Within DFT (PBEsol), the (001) surface of Au5Zn2Al2 (C2/m) (10.4 Å film) is found to have a work function of 4.6 eV.
Within r2SCAN meta-GGA, a (001) thin film of RaCrS₂ (around 9 Å in thickness, indices relative to the ordered structure's axes) is found to have a work function of 2.9 eV.
A (112̄0) slab of ScVB₄ (P6/mmm, No. 191) (6.0 Å thick layer) was studied in HSE12, where its work function equals 4.5 eV.
Within HSEsol+SOC, a (110) slab of MgTiIrGa (F4̄3m, No. 216) (10.9 Å thick layer) is found to have a work function of 4.1 eV.
A (101̄0) slab of Y₆MnSn₂ (P6̄2m, No. 189) (20.9 Å thick layer) was studied in r2SCAN meta-GGA, where its work function equals 3.1 eV.
Within r2SCAN+D3(BJ), a (100) slab of SrMgAgSn₂ (I4̄m2, No. 119) (13.8 Å thick layer) is found to have a work function of 3.6 eV.
Within BEEF-vdW, a (101) slab of Zr₂Nb₂Pd (I4/mmm, No. 139) (6.5 Å thick layer) is found to have a work function of 3.5 eV.
Within DFT-LDA, a sheet of VPt3S2Se6 (Pm) (2 layers) is found to have a work function of 5.2 eV.
A Co dopant on a Pd site in a sheet of palladium(IV) fluoride (1 in every 4 substituted) was studied in DFT (PBEsol) (remark: doubtful), where its work function equals 9.0 eV.
Within r2SCAN meta-GGA, a (100) slab of Fe₂Pd₆Cu (Fmmm, No. 69) (3.9 Å thick layer) is found to have a work function of 4.8 eV.
When Pd (Fm-3m) is measured, the work function is 5.22 eV (polycrystal, photoelectric effect). A (311) slab of palladium (8.2 Å thick layer) was studied in HSE06 hybrid DFT, where its work function equals 5.0 eV.
A (010) slab of ordered Mg₀.₅Zn₁.₅Rh (P2₁/m, No. 11) (8.1 Å thick layer) was studied in DFT (PBEsol), where its work function equals 4.4 eV.
A (110) slab of Ti₅Rh₄Pt (P4/mmm, No. 123) (8.2 Å thick layer) was studied in r2SCAN+SOC, where its work function equals 4.3 eV.
Within r2SCAN meta-GGA, a (100) slab of Nb₆WPt (I4/mmm, No. 139) (11.4 Å thick layer) is found to have a work function of 4.4 eV.
A (112̄0) slab of NiCu₄Al₂ (R3m, No. 160) (4.0 Å thick layer) was studied in DFT (PBEsol), where its work function equals 4.6 eV.
A (110) slab of Y₂NiZn (P4/mmm, No. 123) (12.1 Å thick layer) was studied in HISS, where its work function equals 3.3 eV.
Within DFT (PBEsol), a (0001) slab of CdSb₂ (P3̄m1, No. 164) (16.4 Å thick layer) is found to have a work function of 5.0 eV.
The (100) surface of LaFeGe3 (I4mm) (6.5 Å film) was studied in DFT (PBEsol), where its work function equals 4.0 eV.
The (11-20) surface of WB2 (R-3m) (11.7 Å film) was studied in DFT (PBEsol), where its work function equals 4.5 eV.
Within HSE12s, a (010) slab of TiAlNb₂C₄ (C2/m, No. 12) (4.6 Å thick layer) is found to have a work function of 4.3 eV.
A (001) slab of Hf₂CoAu (P2₁/m, No. 11) (12.2 Å thick layer) was studied in DFT (PBEsol), where its work function equals 3.3 eV.
The (11-20) surface of BaSc2S3 (P-3m1) (5.7 Å film) was studied in r2SCAN meta-GGA, where its work function equals 2.3 eV.
Within HSE06 hybrid DFT, a (100) slab of Sc₄AsS₃ (I4/mmm, No. 139) (10.4 Å thick layer) is found to have a work function of 2.8 eV.
A (110) slab of Sc₆As₂S (C2/m, No. 12) (7.0 Å thick layer) was studied in r2SCAN meta-GGA, where its work function equals 3.4 eV.
Within HSE06 hybrid DFT, a (112̄0) slab of Sc₄Pd₂AuIn (R3̄m, No. 166) (9.5 Å thick layer) is found to have a work function of 3.6 eV.
A (110) slab of MoMn₂Al (Fm3̄m, No. 225) (4.1 Å thick layer) was studied in r2SCAN meta-GGA (remark: doubtful), where its work function equals 4.4 eV.
A (0001) thin film of ScZr₃In₃ (thickness t ≈ 12 Å (ordered-cell indices), Ga substitution at the outermost In sites) was studied in DFT (PBEsol), where its work function equals 3.9 eV.
The (010) surface of TiVO4 (Pmc21) (8.7 Å film) was studied in DFT (PBEsol), where its work function equals 4.9 eV.
Within HSE03, a (101̄0) slab of Fe₇Co₂ (P3̄m1, No. 164) (10.3 Å thick layer) is found to have a work function of 4.2 eV.
Within DFT (PBEsol), a (001) slab of Hf₂V₂C₃ (C2/m, No. 12) (14.9 Å thick layer) is found to have a work function of 3.9 eV.
A (001) slab of NbAu₂ (I4/mmm, No. 139) (12.1 Å thick layer) was studied in HSE06 hybrid DFT (remark: doubtful), where its work function equals 4.2 eV.
Within r2SCAN meta-GGA, a (001) slab of mercuric selenide (Pmmn, No. 59) (19.2 Å thick layer) is found to have a work function of 4.8 eV.